Simulation summary

Sr<sub>2</sub>Pd<sub>5</sub>P<sub>2</sub> (space group P4/mmm, #123), strontium-site calcium (Ca<sub>Sr</sub>) (16-fold site), 1/8 substitution / PBEsol / electronic DOS in a window of about ±0.4 eV centered on the Fermi energy: 0.359 states/eV per atom
V<sub>2</sub>SiO<sub>5</sub> (space group I4<sub>1</sub>/amd, #141), vanadium-site zirconium (Zr<sub>V</sub>), 1/8 substitution / PBEsol (remark: doubtful: the moment doesn't fit the electron count, so bands are partly filled on this k-mesh) / electronic DOS in a window of about ±0.4 eV centered on the Fermi energy: 0.552 states/eV per atom / spin polarization P close to the Fermi level: 78.11 % / total spin magnetic moment of the cell: 12.6 μ_B / highest spin magnetic moment among all atomic sites: 1.581 μ_B
Cu<sub>2</sub>ZnAlSe<sub>4</sub> (space group I-42m, #121), neutral zinc on the selenium site (Zn<sub>Se</sub>), periodic cell with 32 atoms / r2SCAN / electronic DOS in a window of about ±0.4 eV centered on the Fermi energy: 0.394 states/eV per atom
MoSi2-type Ti<sub>2</sub>Pd, palladium-site tungsten (W<sub>Pd</sub>), W doping level: 11.1% / r2SCAN / electronic DOS in a window of about ±0.4 eV centered on the Fermi energy: 0.748 states/eV per atom
BaCaCu<sub>2</sub>Si<sub>2</sub> (space group P-3m1, #164), silicon-site bismuth (Bi<sub>Si</sub>), 1/8 substitution / AM05 (remark: doubtful) / electronic DOS in a window of about ±0.4 eV centered on the Fermi energy: 0.564 states/eV per atom
Ta<sub>6</sub>GaSb (space group Pm-3, #200), neutral tantalum vacancy (V<sub>Ta</sub>), periodic cell with 32 atoms / r2SCAN / electronic DOS in a window of about ±0.4 eV centered on the Fermi energy: 0.831 states/eV per atom
NiCu<sub>2</sub>Al (space group I4/mmm, #139), aluminum-site germanium (Ge<sub>Al</sub>), Ge doping level: 20% / OFR2 / electronic DOS in a window of about ±0.4 eV centered on the Fermi energy: 0.427 states/eV per atom
NiAu<sub>2</sub>Zn (space group P4/mmm, #123), neutral gold on the nickel site (Au<sub>Ni</sub>), periodic cell with 32 atoms / PBEsol / electronic DOS in a window of about ±0.4 eV centered on the Fermi energy: 0.324 states/eV per atom
Zr3Zn3N (space group Fd-3m), O substituting for N, 1 in 4 / LDA (remark: doubtful: the average over energy may be far from the value at the Fermi level itself, and can even change the other way) / electronic DOS in a window of about ±0.4 eV centered on the Fermi energy: 0.685 states/eV per atom
CaNiSb<sub>2</sub> (space group P4/nmm, #129) / HSE03 / electronic DOS in a window of about ±0.4 eV centered on the Fermi energy: 0.451 states/eV per atom
Ba<sub>2</sub>PdCuAl<sub>6</sub> (space group R-3m, #166), barium-site lanthanum (La<sub>Ba</sub>), 1/8 substitution / r2SCAN / electronic DOS in a window of about ±0.4 eV centered on the Fermi energy: 0.297 states/eV per atom
HfTi<sub>2</sub>VSe<sub>8</sub> (space group P2/m, #10) / r2SCAN / electronic DOS in a window of about ±0.4 eV centered on the Fermi energy: 0.333 states/eV per atom / spin polarization P close to the Fermi level: 58.78 % / highest spin magnetic moment among all atomic sites: 1.478 μ_B
TiW<sub>2</sub>NbSe<sub>8</sub> (space group P-6m2, #187) / r2SCAN+rVV10 / electronic DOS in a window of about ±0.4 eV centered on the Fermi energy: 0.327 states/eV per atom
Ta<sub>3</sub>WS<sub>6</sub>Te<sub>2</sub> (space group P1, #1), sulfur-site selenium (Se<sub>S</sub>) (next to 2 Ta and 1 W), 1/24 substitution / BEEF-vdW / electronic DOS in a window of about ±0.4 eV centered on the Fermi energy: 0.535 states/eV per atom
Ta<sub>4</sub>Cr<sub>3</sub>C<sub>7</sub> (space group R3, #146), tantalum-site hafnium (Hf<sub>Ta</sub>) (site 1 of 2), 1/8 substitution / HSE06 / electronic DOS in a window of about ±0.4 eV centered on the Fermi energy: 0.116 states/eV per atom / spin polarization P close to the Fermi level: -6.83 % / total spin magnetic moment of the cell: 16.52 μ_B / highest spin magnetic moment among all atomic sites: 2.600 μ_B
hcp Mg / LDA / electronic DOS in a window of about ±0.4 eV centered on the Fermi energy: 0.344 states/eV per atom
Pt<sub>2</sub>Zn<sub>3</sub>Sn<sub>2</sub> (space group P6<sub>3</sub>/mmc, #194), neutral platinum on the zinc site (Pt<sub>Zn</sub>) (9-fold site), periodic cell with 42 atoms / r2SCAN / electronic DOS in a window of about ±0.4 eV centered on the Fermi energy: 0.272 states/eV per atom
HfNb<sub>2</sub>TiO<sub>8</sub> (space group Pm, #6), neutral oxygen vacancy (V<sub>O</sub>) (site 1 of 8), periodic cell with 24 atoms / r2SCAN+D3(BJ) (remark: doubtful: the average over energy may be far from the value at the Fermi level itself, and can even change the other way) / electronic DOS in a window of about ±0.4 eV centered on the Fermi energy: 0.340 states/eV per atom
Zr<sub>5</sub>C<sub>3</sub>Sn<sub>2</sub> (space group P-1, #2), neutral zirconium vacancy (V<sub>Zr</sub>) (site 3 of 3), periodic cell with 30 atoms / r2SCAN+SOC / electronic DOS in a window of about ±0.4 eV centered on the Fermi energy: 0.315 states/eV per atom
Au<sub>3</sub>Cu<sub>5</sub>Sn<sub>8</sub> (space group P-3m1, #164), neutral tin vacancy (V<sub>Sn</sub>) (site 4 of 4), periodic cell with 48 atoms / SG4 / electronic DOS in a window of about ±0.4 eV centered on the Fermi energy: 0.355 states/eV per atom
Cr<sub>5</sub>B<sub>6</sub> (space group Cmmm, #65), chromium-site nickel (Ni<sub>Cr</sub>) (site 2 of 3), 1/20 substitution / PBEsol / electronic DOS in a window of about ±0.4 eV centered on the Fermi energy: 0.643 states/eV per atom
HfTaSnS<sub>6</sub> (space group P3m1, #156), sulfur-site iodine (I<sub>S</sub>) (site 3 of 6), 1/24 substitution / r2SCAN / electronic DOS in a window of about ±0.4 eV centered on the Fermi energy: 0.321 states/eV per atom
Ba3Ti2O6 (space group I4/mmm) / PBEsol (remark: doubtful: it relaxed to a cell whose proportions differ from the given one's by over 8%) / electronic DOS in a window of about ±0.4 eV centered on the Fermi energy: 0.434 states/eV per atom
TaMo3S4Se4, Te substituting for S (site 2 of 4) in a sheet, 1 in 12 / MS-PBEl / electronic DOS in a window of about ±0.4 eV centered on the Fermi energy: 0.337 states/eV per atom
TiAu2 (space group I4/mmm), Si substituting for Au, 1 in 18 / r2SCAN / electronic DOS in a window of about ±0.4 eV centered on the Fermi energy: 0.537 states/eV per atom / spin polarization P close to the Fermi level: 31.35 % / total spin magnetic moment of the cell: 5.97 μ_B / highest spin magnetic moment among all atomic sites: 0.820 μ_B
CaMgTi<sub>4</sub>O<sub>8</sub> (space group Amm2, #38) / PBEsol (remark: doubtful: the average over energy may be far from the value at the Fermi level itself, and can even change the other way) / electronic DOS in a window of about ±0.4 eV centered on the Fermi energy: 0.421 states/eV per atom
PtSbS (space group P213), neutral Pt vacancy, 24-atom cell / r2SCAN / electronic DOS in a window of about ±0.4 eV centered on the Fermi energy: 0.322 states/eV per atom
Ta<sub>2</sub>WAu (space group Ama2, #40) / HSE12 / electronic DOS in a window of about ±0.4 eV centered on the Fermi energy: 0.741 states/eV per atom
Ti2V2Mn (space group Fmmm) / r2SCAN+rVV10 / electronic DOS in a window of about ±0.4 eV centered on the Fermi energy: 1.167 states/eV per atom
HfRhAs (space group Pnma, #62) / HSE06 / electronic DOS in a window of about ±0.4 eV centered on the Fermi energy: 0.136 states/eV per atom
Au<sub>4</sub>In<sub>3</sub>Sb<sub>3</sub> (space group P3m1, #156) / r2SCAN / electronic DOS in a window of about ±0.4 eV centered on the Fermi energy: 0.338 states/eV per atom
Hf<sub>2</sub>ZrPd<sub>9</sub> (space group P4/mmm, #123), neutral zirconium on the palladium site (Zr<sub>Pd</sub>) (site 3 of 4), periodic cell with 24 atoms / HSE06 (remark: doubtful: the average over energy may be far from the value at the Fermi level itself, and can even change the other way) / electronic DOS in a window of about ±0.4 eV centered on the Fermi energy: 0.301 states/eV per atom